DFT results

Compound & Space group & Case & Theory & Result \\
\hline
lithium niobium sulfide (LiNbS₃) & R3c & (112̄0)-oriented surface, 9.5 Å thin film & PBE & E_vac − E_VBM 6.38 eV \\
molybdenum ruthenium phosphide (MoRuP) & P6̄2m & (101̄0)-oriented surface, 10.5 Å thin film & PBE & average distance from each atom to its closest neighbor 2.354 Å; film thickness (nucleus to nucleus) 8.998 Å; shortest interatomic distance 2.246 Å \\